We ran PBE0-D3(BJ)/SMD//B3LYP-D4 on H2O + Si(OH)(NHSiH3)3 → SiH3(NH2) + Si(OH)2(NHSiH3)2 (in water) (1 mol dm⁻³ in pure water, undissociated forms, no explicit solvent) (remark: checked against only a few measurements) and found that its Gibbs free energy change for the reaction at 25 °C is -31.5 kJ/mol. When Si(NH2)(OSiH3)2(NHSiH3) + H2O → SiH3(NH2) + Si(OH)(NH2)(OSiH3)2 (in water) (1 mol dm⁻³ in pure water, undissociated forms, no explicit solvent) is calculated with DLPNO-CCSD(T)/CBS//B3LYP-D4 plus ωB97M-V/SMD solvation (remark: checked against only a few measurements), the Gibbs free energy change for the reaction at 25 °C is -32.9 kJ/mol. When the aqueous reaction HOOCCOOH + In(OH)2(OGa(OH)2(H2O))(H2O) → In(OH)2(OC(O)(C(O)(OH)))(H2O) + Ga(OH)3(H2O) (1 mol dm⁻³ in pure water, undissociated forms, no explicit solvent) is calculated with r2SCAN-D4/SMD//B3LYP-D4 (remark: checked against only a few measurements), the Gibbs free energy change for the reaction at 25 °C is -4.5 kJ/mol. When the aqueous reaction CH3C(O)OOH + H10OSi5 (SMILES O[SiH]1[SiH2][SiH2][SiH2][SiH2]1) → CH3COOH + H10O2Si5 (SMILES O[SiH]1O[SiH2][SiH2][SiH2][SiH2]1) (1 mol dm⁻³ in pure water, undissociated forms, no explicit solvent) is calculated with PBE0-D3(BJ)/SMD//B3LYP-D4 (remark: checked against only a few measurements), the Gibbs free energy change for the reaction at 25 °C is -498.8 kJ/mol. We ran DLPNO-CCSD(T)/CBS//B3LYP-D4 plus ωB97M-V/SMD solvation on Si(CH3)(OSiH3)3 + HF → CH4 + SiF(OSiH3)3 (in water) (1 mol dm⁻³ in pure water, undissociated forms, no explicit solvent) (remark: checked against only a few measurements; the continuum hydrates HF too weakly) and found that its Gibbs free energy change for the reaction at 25 °C is -130.6 kJ/mol. When the aq. reaction forming SiF3(OH) plus Si(OH)4 from HF plus Si(OH)3(OSiF2(OH)) (1 mol dm⁻³ in pure water, undissociated forms, no explicit solvent) is calculated with ωB97M-V/C-PCM//B3LYP-D4 (remark: checked against only a few measurements), the Gibbs free energy change for the reaction at 25 °C is -18.9 kJ/mol. We ran r2SCAN-D4/SMD//B3LYP-D4 on SiF3(CH3) + H2O2 → SiF3(OCH3) + H2O (in water) (1 mol dm⁻³ in pure water, undissociated forms, no explicit solvent) (remark: checked against only a few measurements) and found that its Gibbs free energy change for the reaction at 25 °C is -303.6 kJ/mol. When the formation of SiF3(OP(O)(OH)2) and NH3 from SiF3(NH2) and H3PO4 in water (1 mol dm⁻³ in pure water, undissociated forms, no explicit solvent) is calculated with ωB97M-V/C-PCM//B3LYP-D4 (remark: checked against only a few measurements), the Gibbs free energy change for the reaction at 25 °C is -12.3 kJ/mol. We ran ωB97M-V/C-PCM//B3LYP-D4 on the conversion of H3PO4 and SiH(OH)(SiH3)2 to P(O)(OH)2(OSiH(OH)(SiH3)) and SiH4 in aqueous medium (1 mol dm⁻³ in pure water, undissociated forms, no explicit solvent) (remark: checked against only a few measurements) and found that its Gibbs free energy change for the reaction at 25 °C is -107.5 kJ/mol. When HCl + S(GeH3)(GeH2OH) → GeH2Cl(OH) + SH(GeH3) (in water) (1 mol dm⁻³ in pure water, undissociated forms, no explicit solvent) is calculated with ωB97M-V/SMD//B3LYP-D4 (remark: checked against only a few measurements), the Gibbs free energy change for the reaction at 25 °C is -32.9 kJ/mol and the change in electronic energy on reaction is -26.1 kJ/mol. We ran DLPNO-CCSD(T)/CBS//B3LYP-D4 plus ωB97M-V/SMD solvation on HCl + Zr(OH)3(NHZrF3) → ZrF3Cl + Zr(OH)3(NH2) (in water) (1 mol dm⁻³ in pure water, undissociated forms, no explicit solvent) (remark: checked against only a few measurements) and found that its Gibbs free energy change for the reaction at 25 °C is -94.5 kJ/mol. We ran ωB97M-V/SMD//B3LYP-D4 on the aqueous reaction HF + [Si(OH)3(OAl(OH)3)]⁻ → SiF(OH)3 + [Al(OH)4]⁻ (1 mol dm⁻³ in pure water, undissociated forms, no explicit solvent) (remark: checked against only a few measurements; the continuum hydrates HF too weakly; continuum solvation is poor at so high a charge) and found that its Gibbs free energy change for the reaction at 25 °C is -10.3 kJ/mol and its change in electronic energy on reaction is 7.0 kJ/mol. When H3PO4 + Zr(OH)3(NHZr(OH)3) → Zr(OH)3(OP(O)(OH)2) + Zr(OH)3(NH2) (aqueous phase) (1 mol dm⁻³ in pure water, undissociated forms, no explicit solvent) is calculated with PBE0-D3(BJ)/SMD//B3LYP-D4 (remark: checked against only a few measurements), the Gibbs free energy change for the reaction at 25 °C is -95.8 kJ/mol. We ran DLPNO-CCSD(T)/CBS//B3LYP-D4 plus ωB97M-V/SMD solvation on HF + SiF(OSiH3)3 → SiF2(OSiH3)2 + SiH3(OH) (in water) (1 mol dm⁻³ in pure water, undissociated forms, no explicit solvent) (remark: checked against only a few measurements; the continuum hydrates HF too weakly) and found that its Gibbs free energy change for the reaction at 25 °C is -23.1 kJ/mol. When the aqueous reaction HF + SiH(OH)3 → SiF(OH)3 + H2 (undissociated molecules at 1 mol/L in pure water, no explicit solvent) is calculated with ωB97M-V/C-PCM//B3LYP-D4 (remark: checked against only a few measurements), the Gibbs free energy change for the reaction at 25 °C is -127.5 kJ/mol. When the aqueous reaction Br2 + SiH2(SiH3)2 → SiH3Br + SiH2Br(SiH3) (undissociated molecules at 1 mol/L in pure water, no explicit solvent) is calculated with PBE0-D3(BJ)/SMD//B3LYP-D4 (remark: checked against only a few measurements), the Gibbs free energy change for the reaction at 25 °C is -258.4 kJ/mol. When the formation of SiF3(OP(O)(OH)2) and CH4 from SiF3(CH3) and H3PO4 in water (1 mol dm⁻³ in pure water, undissociated forms, no explicit solvent) is calculated with DLPNO-CCSD(T)/CBS//B3LYP-D4 plus ωB97M-V/SMD solvation (remark: checked against only a few measurements), the Gibbs free energy change for the reaction at 25 °C is -62.4 kJ/mol. When the aqueous reaction CH3C(O)OOH + H8OSi4 (SMILES O[SiH]1[SiH2][SiH2][SiH2]1) → CH3COOH + H8O2Si4 (SMILES O[SiH]1O[SiH2][SiH2][SiH2]1) (1 mol dm⁻³ in pure water, undissociated forms, no explicit solvent) is calculated with ωB97M-V/C-PCM//B3LYP-D4 (remark: checked against only a few measurements), the Gibbs free energy change for the reaction at 25 °C is -552.3 kJ/mol. We ran LC-ωPBE-D3(BJ)/SMD//B3LYP-D4 on SiF2(NHSiH3)2 + H2O → SiH3(NH2) + SiF2(OH)(NHSiH3) (in water) (1 mol dm⁻³ in pure water, undissociated forms, no explicit solvent) (remark: checked against only a few measurements) and found that its Gibbs free energy change for the reaction at 25 °C is -27.0 kJ/mol. When the aqueous reaction HOOCCOOH + Zn(OH)(OZn(OH)(H2O)2)(H2O)2 → Zn(OH)(OC(O)(C(O)(OH)))(H2O)2 + Zn(OH)2(H2O)2 (1 mol dm⁻³ in pure water, undissociated forms, no explicit solvent) is calculated with ωB97M-V/C-PCM//B3LYP-D4 (remark: checked against only a few measurements), the Gibbs free energy change for the reaction at 25 °C is 18.4 kJ/mol. We ran ωB97M-V/C-PCM//B3LYP-D4 on the aqueous reaction H3PO4 + Sn(OH)2(CH3)(OSn(OH)2(CH3)) → Sn(OH)3(CH3) + Sn(OH)2(CH3)(OP(O)(OH)2) (1 mol dm⁻³ in pure water, undissociated forms, no explicit solvent) (remark: checked against only a few measurements) and found that its Gibbs free energy change for the reaction at 25 °C is -17.8 kJ/mol. We ran LC-ωPBE-D3(BJ)/SMD//B3LYP-D4 on the aqueous reaction H13FSi9 (SMILES F[Si]12[SiH2][SiH]3[SiH2][SiH]([SiH2][SiH]1[SiH2]3)[SiH2]2) + H2O2 → H13FOSi9 (SMILES F[Si]12O[SiH]3[SiH2][SiH]([SiH2][SiH]([SiH2]3)[SiH2]1)[SiH2]2) + H2O (1 mol dm⁻³ in pure water, undissociated forms, no explicit solvent) (remark: checked against only a few measurements) and found that its Gibbs free energy change for the reaction at 25 °C is -498.6 kJ/mol. When the aqueous reaction H2O + GeH4 → H2 + GeH3(OH) (undissociated molecules at 1 mol/L in pure water, no explicit solvent) is calculated with DLPNO-CCSD(T)/CBS//B3LYP-D4 plus ωB97M-V/SMD solvation (remark: checked against only a few measurements), the Gibbs free energy change for the reaction at 25 °C is 4.7 kJ/mol. When the aqueous reaction Si(OH)(NH2)2(NHSiH3) + H2O → SiH3(NH2) + Si(OH)2(NH2)2 (undissociated molecules at 1 mol/L in pure water, no explicit solvent) is calculated with ωB97M-V/C-PCM//B3LYP-D4 (remark: checked against only a few measurements), the Gibbs free energy change for the reaction at 25 °C is -42.7 kJ/mol. When HF + SiF3(OSiH3) → SiF4 + SiH3(OH) (in water) (1 mol dm⁻³ in pure water, undissociated forms, no explicit solvent) is calculated with ωB97M-V/C-PCM//B3LYP-D4 (remark: checked against only a few measurements), the Gibbs free energy change for the reaction at 25 °C is -7.1 kJ/mol. We ran r2SCAN-D4/SMD//B3LYP-D4 on SiF(OSiH3)3 + H2O → HF + Si(OH)(OSiH3)3 (in water) (1 mol dm⁻³ in pure water, undissociated forms, no explicit solvent) (remark: checked against only a few measurements; the continuum hydrates HF too weakly) and found that its Gibbs free energy change for the reaction at 25 °C is 34.5 kJ/mol. We ran LC-ωPBE-D3(BJ)/SMD//B3LYP-D4 on SiHF(SiH3)2 + H2O → HF + SiH(OH)(SiH3)2 (in water) (1 mol dm⁻³ in pure water, undissociated forms, no explicit solvent) (remark: checked against only a few measurements; the continuum hydrates HF too weakly) and found that its Gibbs free energy change for the reaction at 25 °C is 30.5 kJ/mol. When the conversion of H3PO4 and Ge(OH)3(SGeH3) to P(O)(OH)2(OGe(OH)3) and SH(GeH3) in aqueous medium (1 mol dm⁻³ in pure water, undissociated forms, no explicit solvent) is calculated with DLPNO-CCSD(T)/CBS//B3LYP-D4 plus ωB97M-V/SMD solvation (remark: checked against only a few measurements), the Gibbs free energy change for the reaction at 25 °C is 9.7 kJ/mol. When the aqueous reaction HF + H8Si4 (SMILES [SiH2]1[SiH2][SiH2][SiH2]1) → SiH2F(SiH2SiH2SiH3) (1 mol dm⁻³ in pure water, undissociated forms, no explicit solvent) is calculated with ωB97M-V/C-PCM//B3LYP-D4 (remark: checked against only a few measurements), the Gibbs free energy change for the reaction at 25 °C is -129.6 kJ/mol. When Si(OH)2(OSiH3)(CH2CH3) + H2O → Si(OH)3(CH2CH3) + SiH3(OH) (in water) (1 mol dm⁻³ in pure water, undissociated forms, no explicit solvent) is calculated with DLPNO-CCSD(T)/CBS//B3LYP-D4 plus ωB97M-V/SMD solvation (remark: checked against only a few measurements), the Gibbs free energy change for the reaction at 25 °C is 8.4 kJ/mol. When H2O + GeH2F(GeH3) → GeH4 + GeH2F(OH) (in water) (1 mol dm⁻³ in pure water, undissociated forms, no explicit solvent) is calculated with LC-ωPBE-D3(BJ)/SMD//B3LYP-D4 (remark: checked against only a few measurements), the Gibbs free energy change for the reaction at 25 °C is -13.4 kJ/mol. When Cl2 + SiH(SiH3)3 → SiH3Cl + SiHCl(SiH3)2 (in water) (1 mol dm⁻³ in pure water, undissociated forms, no explicit solvent) is calculated with ωB97M-V/C-PCM//B3LYP-D4 (remark: checked against only a few measurements), the Gibbs free energy change for the reaction at 25 °C is -345.9 kJ/mol.